Simulation summary

formula & case & method & remark & result \\
\hline
oxygen vacancy near the a-ZrO2/a-Al2O3 interface & 1.7 Å into the amorphous ZrO2 from interface 2, at a site bonded to 1 Al + 2 Zr & HISS & one site in one model; a nearby site is lower; a lower state of another sort isn't counted; includes a wider rearrangement of the stack; the carrier is trapped on other atoms nearby; not converged with the cell's size; a lower structure may be missing; the same calculation in HSE06 missed its lab check & (+2/+1) charge transition level above the VBM of amorphous ZrO2 4.66 eV \\
H_i near the a-ZrO2/a-SiO2 interface & 4.6 Å into the amorphous ZrO2 from interface 1, bonded to 1 O at charge +1, bonded to 3 Zr at charge -1 & HISS & one site in one model; a metastable level in HSE06; the H stays a proton, with its electrons on the stack's own atoms; its depth differs with its charge; the same calculation in HSE06 missed its lab check & (0/-1) charge transition level above the VBM of amorphous ZrO2 3.16 eV \\